Calculated properties

At the SevenNet-l3i5 (machine-learned potential) level, MnBeGeSiAs4 (I-4, no. 82) shows an arithmetic mean of the Voigt and Reuss shear moduli of 22.42 GPa, a modulus of elasticity (Hill average) of 60.65 GPa, an elastic stiffness constant C11 of 86.77 GPa, an elastic stiffness constant C12 of 59.12 GPa, an elastic stiffness constant C13 of 57.65 GPa and an elastic stiffness constant C33 of 94.98 GPa.
At the GGA-PBEsol level, lutetium thallium selenide (LuTlSe2) (R-3m, no. 166) shows an arithmetic mean of the Voigt and Reuss shear moduli of 27.66 GPa, a modulus of elasticity (Hill average) of 69.32 GPa, an elastic stiffness constant C11 of 82.59 GPa, an elastic stiffness constant C12 of 22.64 GPa and an elastic stiffness constant C13 of 31.67 GPa.
At the PET-OMat-S (machine-learned potential) level, zirconium titanium cobalt germanide (ZrTi2Co6Ge3) (Immm, no. 71) shows an arithmetic mean of the Voigt and Reuss shear moduli of 70.95 GPa, a modulus of elasticity (Hill average) of 186.9 GPa, a highest Γ-point phonon frequency of the simulation cell of 266.6 cm^-1, an excess enthalpy over a mechanical mixture of Fm-3m TiCo2Ge and Fm-3m ZrCo2Ge of 8.108 meV atom⁻¹, a ν_H of 0.317 and a longitudinal wave velocity of the polycrystalline aggregate of 5.721 km s⁻¹.
According to PET-OMat-S (machine-learned potential), Ba3SSe2 (Immm) has an arithmetic mean of the Voigt and Reuss shear moduli of 21.78 GPa, a modulus of elasticity (Hill average) of 54.61 GPa, a ν_H of 0.254, a longitudinal wave velocity of the polycrystalline aggregate of 3.783 km s⁻¹, a shear sound speed (polycrystalline) of 2.173 km s⁻¹ and a Debye temperature derived from elastic moduli of 217.4 K.
According to PET-OMat-S (machine-learned potential), the Sc-Ta-Ti-Fe compound Sc2Ta3TiFe6 (I4mm, no. 107) has an arithmetic mean of the Voigt and Reuss shear moduli of 80.90 GPa, a modulus of elasticity (Hill average) of 209.2 GPa, a highest Γ-point phonon frequency of the simulation cell of 311.0 cm^-1, an excess enthalpy over a mechanical mixture of P4/mmm ScTi2Fe3 and P4/mmm ScTa2Fe3 of -11.60 meV atom⁻¹, a ν_H of 0.293 and a longitudinal wave velocity of the polycrystalline aggregate of 5.308 km s⁻¹.
According to Stillinger-Weber (force field), Zn6SSe5 (P3m1) has an arithmetic mean of the Voigt and Reuss shear moduli of 29.32 GPa, a modulus of elasticity (Hill average) of 77.04 GPa, an elastic stiffness constant C11 of 106.2 GPa, an elastic stiffness constant C12 of 49.98 GPa, an elastic stiffness constant C13 of 47.65 GPa and an elastic stiffness constant C33 of 117.8 GPa.
According to MACE-MPA-0 (machine-learned potential), NaSr2InI6 (R3) has an arithmetic mean of the Voigt and Reuss shear moduli of 4.92 GPa, a modulus of elasticity (Hill average) of 13.26 GPa, an elastic stiffness constant C11 of 19.45 GPa, an elastic stiffness constant C12 of 11.52 GPa, an elastic stiffness constant C13 of 11.94 GPa and an elastic stiffness constant C33 of 20.52 GPa.
According to PET-OMat-S (machine-learned potential), Hf2GaN (P63/mmc) has an arithmetic mean of the Voigt and Reuss shear moduli of 94.40 GPa, a modulus of elasticity (Hill average) of 235.4 GPa, an elastic stiffness constant C11 of 272.4 GPa, an elastic stiffness constant C12 of 84.91 GPa, an elastic stiffness constant C13 of 107.8 GPa and an elastic stiffness constant C33 of 247.4 GPa.
At the SG4 level, CdIn2GeSb2As2 (Fmm2, no. 42) shows an arithmetic mean of the Voigt and Reuss shear moduli of 21.88 GPa, a modulus of elasticity (Hill average) of 57.41 GPa, a highest Γ-point phonon frequency of the simulation cell of 234.7 cm^-1, an excess enthalpy over a mechanical mixture of I-42m CdIn2GeAs4 and I-42m CdIn2GeSb4 of 21.15 meV atom⁻¹, a ν_H of 0.312 and a longitudinal wave velocity of the polycrystalline aggregate of 3.754 km s⁻¹.
At the PET-OMAD-S (machine-learned potential) level, the Ti-Ga-Al compound Ti3GaAl2 (Cmmm, no. 65) shows an arithmetic mean of the Voigt and Reuss shear moduli of 62.72 GPa, a modulus of elasticity (Hill average) of 158.4 GPa, a ν_H of 0.263, a longitudinal wave velocity of the polycrystalline aggregate of 6.397 km s⁻¹, a shear sound speed (polycrystalline) of 3.627 km s⁻¹ and a Debye temperature derived from elastic moduli of 481.4 K.
According to PET-MAD-S 1.6 (machine-learned potential), BaCd2AgGe (I4mm) has an arithmetic mean of the Voigt and Reuss shear moduli of 23.90 GPa, a modulus of elasticity (Hill average) of 61.66 GPa, an elastic stiffness constant C11 of 79.76 GPa, an elastic stiffness constant C12 of 18.06 GPa, an elastic stiffness constant C13 of 41.76 GPa and an elastic stiffness constant C33 of 86.54 GPa.
According to MACE-MPA-0 (machine-learned potential), CsLaSe2O8 (P-3m1, no. 164) has an arithmetic mean of the Voigt and Reuss shear moduli of 9.90 GPa, a modulus of elasticity (Hill average) of 26.24 GPa, an elastic stiffness constant C11 of 47.48 GPa, an elastic stiffness constant C12 of 26.44 GPa, an elastic stiffness constant C13 of 14.21 GPa and an elastic stiffness constant C33 of 31.10 GPa.
According to HSE06, nickel indium antimonide (Ni2In2Sb) (P-3m1, no. 164) has an arithmetic mean of the Voigt and Reuss shear moduli of 30.39 GPa, a modulus of elasticity (Hill average) of 82.88 GPa, an elastic stiffness constant C11 of 142.3 GPa, an elastic stiffness constant C12 of 85.67 GPa, an elastic stiffness constant C13 of 76.99 GPa and an elastic stiffness constant C33 of 146.7 GPa.
At the MACE-MPA-0 (machine-learned potential) level, barium scandium gold telluride (BaScAuTe3) (Cmcm, no. 63) shows an arithmetic mean of the Voigt and Reuss shear moduli of 16.37 GPa, a modulus of elasticity (Hill average) of 42.66 GPa, a ν_H of 0.303, a longitudinal wave velocity of the polycrystalline aggregate of 2.901 km s⁻¹, a shear sound speed (polycrystalline) of 1.542 km s⁻¹ and a Debye temperature derived from elastic moduli of 163.9 K.
According to MACE-MPA-0 (machine-learned potential), ordered Mg0.5Hg0.5S (Cm, no. 8) has an arithmetic mean of the Voigt and Reuss shear moduli of 17.07 GPa, a modulus of elasticity (Hill average) of 46.12 GPa, a ν_H of 0.351, a longitudinal wave velocity of the polycrystalline aggregate of 3.947 km s⁻¹, a shear sound speed (polycrystalline) of 1.890 km s⁻¹ and a Debye temperature derived from elastic moduli of 216.1 K.
At the PET-MAD-S 1.6+D3(BJ) (machine-learned potential) level, Mg3PI3 (Pm, no. 6) shows an arithmetic mean of the Voigt and Reuss shear moduli of 10.18 GPa, a modulus of elasticity (Hill average) of 26.50 GPa, a ν_H of 0.302, a longitudinal wave velocity of the polycrystalline aggregate of 3.227 km s⁻¹, a shear sound speed (polycrystalline) of 1.719 km s⁻¹ and a Debye temperature derived from elastic moduli of 177.6 K.
According to PET-OMAD-S (machine-learned potential), yttrium zirconium germanide (YZrGe) (P4/nmm, no. 129) has an arithmetic mean of the Voigt and Reuss shear moduli of 40.79 GPa, a modulus of elasticity (Hill average) of 104.5 GPa, an elastic stiffness constant C11 of 110.3 GPa, an elastic stiffness constant C12 of 78.87 GPa, an elastic stiffness constant C13 of 45.27 GPa and an elastic stiffness constant C33 of 158.3 GPa.
At the r²SCAN+rVV10 level, PtTeSe4 (C2/m, no. 12) shows an arithmetic mean of the Voigt and Reuss shear moduli of 16.40 GPa, a modulus of elasticity (Hill average) of 42.60 GPa and a ν_H of 0.299.
At the MACE-MPA-0+D3(BJ) (machine-learned potential) level, Mg6SeTe5 (R3) shows an arithmetic mean of the Voigt and Reuss shear moduli of 12.50 GPa, a modulus of elasticity (Hill average) of 34.07 GPa, an elastic stiffness constant C11 of 60.69 GPa, an elastic stiffness constant C12 of 37.50 GPa, an elastic stiffness constant C13 of 27.86 GPa and an elastic stiffness constant C33 of 66.45 GPa.
At the PET-OMat-S (machine-learned potential) level, the Cr-Pd-Fe-Ni compound CrPdFe3Ni (R3m, no. 160) shows an arithmetic mean of the Voigt and Reuss shear moduli of 82.39 GPa, a modulus of elasticity (Hill average) of 206.2 GPa, a highest Γ-point phonon frequency of the simulation cell of 387.2 cm^-1, an excess enthalpy over a mechanical mixture of F-43m CrPdNi4 and F-43m CrPdFe4 of -6.468 meV atom⁻¹, a ν_H of 0.251 and a longitudinal wave velocity of the polycrystalline aggregate of 5.395 km s⁻¹.
At the PET-OMAD-S (machine-learned potential) level, the Au-Cu-Sn compound Au2CuSn (R3m, no. 160) shows an arithmetic mean of the Voigt and Reuss shear moduli of 10.16 GPa, a modulus of elasticity (Hill average) of 29.49 GPa, an elastic stiffness constant C11 of 132.2 GPa, an elastic stiffness constant C12 of 102.3 GPa, an elastic stiffness constant C13 of 85.06 GPa and an elastic stiffness constant C33 of 107.5 GPa.
At the PET-OMat-S (machine-learned potential) level, the Ag-Au-In compound Ag2AuIn (P4/mmm, no. 123) shows an arithmetic mean of the Voigt and Reuss shear moduli of 16.09 GPa, a modulus of elasticity (Hill average) of 45.41 GPa, an elastic stiffness constant C11 of 97.82 GPa, an elastic stiffness constant C12 of 89.82 GPa, an elastic stiffness constant C13 of 72.38 GPa and an elastic stiffness constant C33 of 101.7 GPa.
At the PET-OMAD-S (machine-learned potential) level, GaAl5N5As (R3, no. 146) shows an arithmetic mean of the Voigt and Reuss shear moduli of 84.83 GPa, a modulus of elasticity (Hill average) of 215.4 GPa, an elastic stiffness constant C11 of 286.1 GPa, an elastic stiffness constant C12 of 116.3 GPa, an elastic stiffness constant C13 of 78.14 GPa and an elastic stiffness constant C33 of 288.6 GPa.
According to PET-OMAD-S (machine-learned potential), CdHg2Zn2Te5 (R3m) has an arithmetic mean of the Voigt and Reuss shear moduli of 14.84 GPa, a modulus of elasticity (Hill average) of 39.90 GPa, an elastic stiffness constant C11 of 61.64 GPa, an elastic stiffness constant C12 of 33.96 GPa, an elastic stiffness constant C13 of 29.08 GPa and an elastic stiffness constant C33 of 78.69 GPa.